DFT results

NaCaBe2F7 (Pna2_1) by r2SCAN0 => magnetization M 0.00 μB per atom
NdRh6B2Bi (Fm-3m) by the learned potential PET-OMat, at its own relaxed structure and not DFT's => V0 (MLIP-relaxed structure) 15.19 Å^3/atom, MLIP formation energy (MLIP-relaxed structures) -0.404 eV atom⁻¹, ML-potential decomposition energy (negative if stable, all structures relaxed with the same potential) 63 meV per atom
EuAlH5 (P2_1) by r²SCAN => E_f -0.40 eV atom⁻¹
Ce2Tl (I4/mcm) by r²SCAN => crystal density 8.10 g/cm3
VMoC2 (P6_3/mmc) by r²SCAN => max. atomic moment 0.77 μB, magnetization 0.30 T, abs((N_↑ − N_↓)/(N_↑ + N_↓)) at EF 90 %, lowest energy among non-FM spin configurations, referenced to FM 16.2 meV per magnetic atom
ScUO4 (R-3m) by GGA-PBEsol => volume 11.5 Å^3/atom
Li2UMo2O10 (P-1) by r²SCAN => crystal density 4.40 g/cm3, decomposition energy (negative if stable) -2 meV per atom, E_coh per atom 5.73 eV atom⁻¹
Ta4BeB (P4/nbm) by r²SCAN => volume 14.1 Å^3/atom